Simulation summary

compound; space group; system; functional; result
CsB3O5; P212121; gap: HSE06, wavelength: 589, thickness: 500; DFT (r2SCAN); calculated Kane energy of the transition across the least direct gap 0.00 eV
RbAlTe₂; No. 140; -; r2SCAN+rVV10; formation energy -1.0 eV per atom